Calculated properties

HISS run on an O vacancy near the interface of amorphous La2O3 on amorphous SiO2, 1.6 Å into the amorphous SiO2 from interface 1, at a site bonded to 2 Si (remark: one site in one model; shallow levels aren't counted; the defect moves or rebonds away from this site) finished: q(EF = E_VBM), a-La2O3 = 2 e, equilibrium charge state at EF = EC in a-La2O3 = 0.00 e
r2SCAN with HSE06 band edges run on Al7GaN8 (Cm), Pd_Al defect, ordered compound, not a random alloy, Wyckoff site 2a, 4 × N at d_avg = 1.90 Å, Δμi = 0 for every element i (relative to the pure element) (remark: not checked against measurements) finished: formation energy for EF in the middle of the band gap = 7.36 eV, thermodynamically stable charge state at EF = E_VBM + Eg/2 = 0.00 e
HSE06 on r2SCAN geometries run on a-GaZnO (Ga:Zn = 2:1), O atom (of a hydroxyl; neighbours Ga at 1.93 Å (which has 5 O), Zn at 2.08 Å (5 O), Zn at 2.16 Å (5 O); H at 0.973 Å; 0.97 Å from the defect) at interstitial H (charge +1; as a hydroxyl; nearest metals Zn at 2.4 Å, Ga at 2.4 Å, Ga at 2.5 Å, Zn at 2.6 Å and Ga at 2.7 Å) (remark: such values missed their lab check; a learned potential made the glass) finished: ¹⁷O quadrupole coupling C_Q (eQV_zz/h) = -5.20 MHz, asymmetry parameter η of the electric field gradient tensor = 0.87
DFT (r2SCAN) run on amorphous InGaZnO_x (In/Ga/Zn molar ratio 3/1/1), O atom (bonded to 2 In and 1 Zn; to 3 In and 1 Zn without the defect; 1.45 Å from the defect) at interstitial H (charge +1; as a hydroxyl; nearest metals In at 2.5 Å, Ga at 2.6 Å, Zn at 2.6 Å, In at 2.6 Å and In at 2.7 Å) (remark: not checked against measurements; a learned potential made the glass; without the cell's charged background, about 0.2 eV higher per unit of positive charge; with the core hole its sign may differ) finished: initial-state O 1s core-level shift (CLS) from the mean O binding energy in the defect-free film = 0.24 eV, change in the atom's initial-state O 1s binding energy on introducing the defect = 0.35 eV
r2SCAN with half a core hole run on amorphous InGaZnO_x (In/Ga/Zn molar ratio 1/1/2), O atom (neighbours Ga at 1.87 Å (which has 4 O), In at 2.09 Å (5 O), In at 2.21 Å (7 O), Zn at 2.44 Å (5 O)), pristine, quenched model 5, 1 eV broadening, energies calibrated against the measured ZnO peak (remark: such values missed their lab check; a learned potential made the glass) finished: O K-edge onset energy (σ = 0.25 Mb) = 531.19 eV, centre of gravity of the oxygen K-edge X-ray absorption spectrum over 528–548 eV = 538.79 eV, photon energy of the 1st of 2 absorption maxima at the oxygen K edge = 532.7 eV, O K-edge XAS peak position (peak 2 of 2) = 538.2 eV
r2SCAN on r2SCAN+rVV10 geometries run on amorphous Al2O3 surface with F at an areal density of 7.2 atoms/nm², O atom (bonded to C) of intact adsorbed CO2, adsorbed at an areal density of 0.90/nm² (remark: one small patch, and a learned potential made the glass; the surface is metastable, as it has a lower form; less sure, as electrons probably drifted into a level that the hole pulls down) finished: final-state partial charge on O from Bader analysis, including the charge of the core hole = -0.55 e, adsorbate Bader electron gain in the core-hole state (overstates charge transfer) = 0.13
r2SCAN ΔSCF run on a-GaZnO (Ga:Zn = 5:1), O atom (neighbours Ga at 1.86 Å (which has 4 O), Ga at 1.96 Å (4 O), Zn at 2.06 Å (5 O), Ga at 2.13 Å (6 O); 2.61 Å from the defect) at an O vacancy holding one H (charge +1; as H on metal; the missing O was bonded to 3 Ga; nearest metals Ga at 1.8 Å, Ga at 2.1 Å, Ga at 2.9 Å, Ga at 3.1 Å and Ga at 3.7 Å) (remark: not checked against measurements; a learned potential made the glass; includes a lasting rearrangement of the glass; without the cell's charged background, about 0.2 eV higher per unit of positive charge) finished: O 1s core-level shift (CLS) from the mean O binding energy in the pristine film = 0.45 eV
rev-vdW-DF2 on r2SCAN+rVV10 geometries run on Si30B8O72 model of borosilicate glass with four B for every 15 Si, reaction Si-O + HCl → Si-Cl + H-O of one molecule with one Si-O bond, one bond selected for low product energy, r = 1.63 Å, CN(attacked Si) = 4 O, CN(leaving O) = 1 B + 1 Si, angle at the leaving atom 137° (remark: barely checked against measurements; the glass is a bond-switching model; probably about 0.2 eV too low, to judge by coupled cluster on molecules) finished: energy of the transition state with respect to the separated reactants (free molecule and glass) = 1.17 eV, Ea (from the molecule's lowest state next to the bond) = 0.47 eV
ωB97X-D3(BJ) run on gas-phase reaction Hf(N(CH3)2)3Cp + Si(NH2)4 → Hf(N(CH3)2)2(NH2)Cp + Si(NH2)3(N(CH3)2), second reactant: a molecular model of an amino group; surface modeled: silicon nitride finished: Hf–N bond distance (reacting bond, first reactant) = 2.05 Å, Mayer's bond order for the reacting hafnium-nitrogen bond in the first-listed reactant = 1.04, Hirshfeld charge q_Hf in reactant 1 = 0.63 e, d(Si–N) of the reacting bond in the second reactant = 1.72 Å, Mayer bond order in reactant 2 of the Si–N bond involved in the reaction = 1.18, q_Hirshfeld(Si) in reactant 2 = 0.46 e
HSE06 on r2SCAN geometries run on a-InGaO (In:Ga = 1:2), O atom (bonded to 2 In and 1 Ga; 2.65 Å from the defect) at an O vacancy holding one H (charge -1; as H on metal; the missing O was bonded to 1 In and 3 Ga; nearest metals Ga at 1.4 Å, Ga at 2.0 Å, Ga at 2.3 Å, In at 3.1 Å and Ga at 3.3 Å) (remark: such values missed their lab check; a learned potential made the glass; metals trap two of the electrons, and in HSE06 such forms are almost never as stable as charge +1) finished: ¹⁷O quadrupole coupling C_Q (eQV_zz/h) = -4.14 MHz
TASK on r2SCAN geometries run on 4H-SiC (space group P6₃mc) with 0.781% of the Si atoms replaced by N (3.8×10²⁰ cm⁻³), uncharged dopants in a regular array, each on a quasi-cubic site next to 4 carbon atoms, r2SCAN lattice as before doping, mirror-only site symmetry, SOC ignored (remark: not checked against measurements; another form is close in energy, and other methods may prefer it) finished: calculated mean energy of the majority-spin N p level in the gap relative to the VBM = 1.05 eV, calculated bottom of the majority-spin N p level in the gap above the valence band edge = 0.93 eV, calculated top of the spin-majority N p states within the gap relative to the valence band maximum = 1.12 eV, electron occupancy of the spin-up (majority) N p level in the gap = 100 %, percentage of the majority-spin N p in-gap level residing on the N atom = 34 %
hybrid DFT (HSE06) run on β-Si3N4, Tc_Si defect, spin magnetic moments of 0 and 1 μB in charge states -3 and -4, respectively, metastable in charge state -4 (remark: one charge is never the lowest (negative U); an unsure charge correction; such barriers missed their lab check, and real ones can be far lower) finished: ΔEb for electron capture, q = -3 (classical, from potential energy curves along the configuration coordinate) = 0.29 eV, Eb (Marcus), electron capture, q = -3 = 0.27 eV
harmonic transition-state theory on optB88-vdW//rev-vdW-DF2 run on CH3CH(CH3)NCCH3* dissociating to CH3CH(CH3)NCCH2* + H* on Al/Cu-terminated η2-CuAl(001) (b < c < a) (remark: the same calculation in rev-vdW-DF2 missed its lab check on barriers) finished: decadic logarithm of the forward rate coefficient in s⁻¹ at 200 °C = 2.8, decadic logarithm of the forward rate coefficient in s⁻¹ at 300 °C = 4.5, decadic logarithm of the forward rate coefficient in s⁻¹ at 400 °C = 5.7, log10(k_rev/s⁻¹) at 300 °C, per site at unit coverages = 4.7
harmonic transition-state theory on r2SCAN+rVV10//rev-vdW-DF2 run on the reaction Si3H8* + Cl* → SiH3SiH2SiH2* + HCl* on Si-terminated Mo3Si(110) precovered with 8.9 Cl per nm², 1.35 nm² cell (remark: the same calculation in rev-vdW-DF2 missed its lab check on clean surfaces' barriers; the surface itself rearranges; the layer rearranges into a higher form than its reference, and a lower one may exist; an adsorbed state may be short-lived; the barrier may be too high, as the path starts above the reactants' lowest state) finished: log10(k_rev/s⁻¹) at 300 °C, per site at unit coverages = -19.0
DD-r2SCAN run on α-GaN, (In_Ga + Zn_Ga) complex, N↑ − N↓ equivalent to 1 μB at q = 0 and 0 μB at q = -1 (remark: from an extrapolated curve; such values missed their lab check) finished: Franck–Condon energy EFC in final charge state 0, from the ground-state geometry of initial charge state -1 = 0.34 eV, Huang–Rhys factor S for relaxation in charge state 0 from the geometry of charge state -1 = 8.9
harmonic transition-state theory on optB88-vdW//rev-vdW-DF2 run on reaction Sc(N(CH3)2)3* → Sc(CH3NCH2)(N(CH3)2)2* + H* on Al/Sc-terminated Al3Sc(111) precovered with 3.4 N(CH3)2 per nm², in-plane cell area 2.03 nm² (remark: the same calculation in rev-vdW-DF2 missed its lab check on clean surfaces' barriers; the surface itself rearranges; the layer rearranges into a higher form than its reference, and a lower one may exist; may be too fast, as any rise to the separated fragments isn't counted) finished: log10 of the probability of reaction per impinging gas molecule at 300 °C, provided the layer does not block it = -1.4
r2SCAN with a full core hole run on a-InGaZnO4 obtained at a quenching rate of 270 K ps⁻¹, O atom (neighbours Ga at 1.90 Å (which has 5 O), Ga at 2.04 Å (5 O), In at 2.12 Å (6 O), In at 2.30 Å (6 O)), pristine, quenched model 7, 1 eV broadening, energies calibrated against the measured ZnO peak (remark: such values missed their lab check; a learned potential made the glass) finished: O K-edge onset energy (σ = 0.25 Mb) = 532.30 eV, centre of gravity of the oxygen K-edge X-ray absorption spectrum over 528–548 eV = 538.91 eV, photon energy of the 1st of 2 absorption maxima at the oxygen K edge = 534.0 eV, O K-edge XAS peak position (peak 2 of 2) = 540.8 eV
B3LYP-D4/C-PCM run on aqueous cleavage of the Si-O bond of Si(NH2)2(OH)-OSiH3 (a cluster model of silicon oxynitride) by HO2⁻ (keeping its O-O bond), 1 M etchant, 3 more waters treated explicitly, associative channel (remark: this method missed its lab check; probably overstates the barrier, as another protonated group would leave first) finished: increase in Gibbs energy at 25 °C across the pair of points setting the barrier in ωB97M-V = 60.4 kJ mol⁻¹
PBEsol ΔSCF on r2SCAN+rVV10 geometries run on bixbyite (Ia-3) In2O3 with a hydroxylated (111) face carrying bridging OH at an areal density of 3.4 nm⁻², O atom (in C2F3O2; bonded to C, and to In of the surface; one of 2 alike) of the adsorbed product of the step OH* + CF3COOH → O2CCF3* + H2O, adsorbed at an areal density of 0.56/nm² (remark: not checked against measurements; the product may have lower forms) finished: O 1s core-level shift (CLS) from the line of O bound to C in gas-phase CF3COOH = -2.81 eV
DFT (r2SCAN) run on Rh (Fm-3m), sheared along [110] on (001), cell otherwise free to relax (remark: past the first instability in r2SCAN) finished: elastic strain energy per atom at a shear strain of 14% = 148.1 meV/atom, elastic strain energy per atom at a shear strain of 17.5% = 216.2 meV/atom, elastic strain energy per atom at a shear strain of 18.6% = 237.5 meV/atom, elastic strain energy per atom at a shear strain of 21% = 286.8 meV/atom, elastic strain energy per atom at a shear strain of 24.5% = 352.6 meV/atom
CCSD(T)//ωB97X-D3(BJ) run on gas-phase dissociative electron attachment e⁻ + CrCp(NH2) → Cr(NH2) + Cp⁻ (remark: not checked against measurements) finished: thermochemical threshold at 0 K = 2.00 eV
hybrid DFT (HSE06) run on cubic InP (F-43m), (Mg_In + P_In) complex, charge 0, spin 1/2, about C1 symmetry, nucleus: P with 1 P at 2.27 Å and 3 In at 2.61 to 2.65 Å, 4.05 Å from the atom with the most spin (remark: the isotropic part lacks core polarization) finished: smallest-magnitude principal value of the ³¹P hyperfine tensor = 83.2 MHz, intermediate-magnitude principal value of the ³¹P hyperfine tensor = 87.1 MHz, strongest principal phosphorus-31 hyperfine coupling = 145 MHz
optB86b-vdW run on bilayer WSSe with the Se–Se interface (S–W–Se/Se–W–S) and AbA BcB stacking, biaxially strained by +4%, stacking written from the bottom layer up, anion sites capitalized (remark: not checked against measurements; sensitive to the choice of valence shells) finished: interlayer spacing d (between the facing atomic planes) = 3.183 Å
PBEsol on rescaled r2SCAN geometries run on AlRh (Pm-3m), Br bound to the Al vacancy, Br coordinated by 8 Rh and 6 Al, vacancy formation energy included, Br referenced to Br2 gas and removed Al to elemental Al (remark: not checked against measurements) finished: solution energy without ZPE correction = 4.90 eV, dissolution energy with r2SCAN zero-point correction = 4.92 eV
r2SCAN on r2SCAN+rVV10 geometries run on ruthenium (0001) bearing a complete H adlayer in the fcc positions, Si atom (bonded to 2 H and 2 N, and to 2 Ru of the surface) of intact adsorbed SiH2(NHtBu)2, adsorbed at an areal density of 0.63/nm² (remark: at best metastable, as a reacted form is lower) finished: Q_Bader of Si (ground state) = 2.51 e, final-state partial charge on Si from Bader analysis, including the charge of the core hole = 1.77 e, adsorbate Bader electron gain in the core-hole state (overstates charge transfer) = 0.97
PBEsol on HSE06 geometries run on BN (F-43m), (O_N + Si_B) complex, charge +1, spin 1/2, about Cs symmetry, nucleus: B with 4 N at 1.53 to 1.57 Å, 2.51 Å from the atom with the most spin, mean of 2 alike (remark: this charge is never the stable one) finished: isotropic hyperfine parameter a for ¹¹B = 9.47 MHz, ¹¹B anisotropic hyperfine constant b (A∥ = a + 2b) = 0.79 MHz, ¹¹B quadrupolar coupling constant CQ = 0.47 MHz, N↑ − N↓ in the atom's Voronoi cell = 0.018 electrons
HSE06-D3(BJ)//r2SCAN+rVV10 run on chlorinated m-HfO2(-111) with 9.2 Cl/nm², reaction Hf(NH2)3* + Cl* → Hf vacancy + HfCl(NH2)3(g) at a top Hf atom (originally bonded to 4 O and 3 Cl), surface area of 1.31 nm² per cell (remark: not checked against measurements; includes the strain of a crowded layer; may include a rearrangement of the surface) finished: energy to desorb the etch product = 4.08 eV
r2SCAN-D4/SMD//B3LYP-D4 run on the aqueous cleavage of the Si-O bond of Si(NH2)(OH)2-OSiH3 (a cluster model of silicon oxynitride) by HF with H3PO4, 3 further explicit waters, etchant at 1 mol/L, its parts already together, associative path (remark: this method missed its lab check; probably overstates the barrier, as another protonated group would leave first) finished: Gibbs free energy barrier at 25 °C (largest rise from the reactants or any preceding minimum, including off-path minima) = 54.6 kJ mol⁻¹, common logarithm of the transition-state theory (TST) rate per bond per second with 1 molar pre-associated etchant at 25 °C = 3.2
DFT (PBEsol) run on 2×1 reconstruction of clean Si0.75Ge0.25(001), band of the symmetric As-H stretch of AsH2 bonded to Si (one mode per cell) at the reacting site after the step AsH3(g) → AsH2* + H* (at the two atoms of one dimer (bare Si and bare Si)), in-plane cell area of 2.4 nm² (remark: not checked against measurements; the product may have lower forms) finished: IR intensity per cell from the dynamic dipole normal to the surface = 0.8 km/mol
DFT (r2SCAN) run on α-quartz SiO2, (P_Si + V_Si) complex, spin magnetic moments of 1 and 0 μB in charge states -2 and -3, respectively, metastable in charge state -2 (remark: one charge is never the lowest (negative U); an unsure charge correction; less sure for a partly filled level; such values missed their lab check) finished: Franck–Condon energy EFC in final charge state -2, from the ground-state geometry of initial charge state -3 = 0.81 eV, Huang–Rhys factor S for relaxation in charge state -2 from the geometry of charge state -3 = 23, ħΩ (charge -2, -2/-3 configuration coordinate) = 23 meV, Franck–Condon energy EFC in final charge state -3, from the ground-state geometry of initial charge state -2 = 0.94 eV, Huang–Rhys factor S for relaxation in charge state -3 from the geometry of charge state -2 = 25, ħΩ (charge -3, -2/-3 configuration coordinate) = 27 meV
ωB97X-D3(BJ) run on initial complex of BHCl2 with AlH3 on the gas-phase ligand-exchange pathway to BH2Cl + AlH2Cl, calculated as a singlet finished: r(Al–Cl) for the bond made in the reaction = 3.47 Å, Mayer bond order (MBO) of the Al–Cl bond created during the reaction = 0.03
HSE06 on r2SCAN geometries run on amorphous In-Zn oxide (In:Zn = 1:2), Zn atom (bonded to 5 O; 3.68 Å from the defect) at an O vacancy with one H 2.9 Å away (charge -1; as H on metal; the missing O was bonded to 1 In and 3 Zn; the metals nearest to the vacant site are Zn at 1.5 Å, Zn at 1.6 Å, Zn at 1.9 Å, In at 2.7 Å and In at 2.9 Å) (remark: such values missed their lab check; a learned potential made the glass; metals trap two of the electrons, and in HSE06 such forms are almost never as stable as charge +1) finished: nuclear quadrupole coupling constant C_Q of ⁶⁷Zn = 17.3 MHz